Simulation summary

Within LAK on r2SCAN geometries, an O atom (bonded to 3 Ga; 2.70 Å from the defect) at an O vacancy (charge 0; the missing O was bonded to 2 Ga and 1 Zn; nearest metals Ga at 1.5 Å, Ga at 1.5 Å, Zn at 2.1 Å, Zn at 3.0 Å and Zn at 3.4 Å) in Ga-Zn-O in the amorphous phase (Ga:Zn at. ratio 1:5) (remark: such values missed their lab check; a learned potential made the glass) is found to have a ¹⁷O quadrupolar coupling constant C_Q of 5.71 MHz.
Within DFT-r2SCAN, V in Im-3m (in tension along [100], other stresses relaxed) is found to have a lowest phonon frequency at 5% tensile strain (small-supercell wavevectors, translational modes excluded, negative if imaginary) of 2.38 THz.